DFT results

With transition-state theory on r²SCAN+rVV10 with PBEsol's prefactor, we obtain for a single palladium atom on the (211) face of tungsten (remark: this method missed its lab check on barriers; the program warned about an electronic state; the slab's magnetism may be an artefact) a surface-diffusion hop rate per path, lowest-barrier direction, 25 °C of 2.8e+06 s⁻¹, a surface-diffusion hop rate per path, lowest-barrier direction, 100 °C of 3.9e+07 s⁻¹, a surface-diffusion hop rate per path, lowest-barrier direction, 250 °C of 7.9e+08 s⁻¹ and a surface-diffusion hop rate per path, lowest-barrier direction, 400 °C of 4.2e+09 s⁻¹.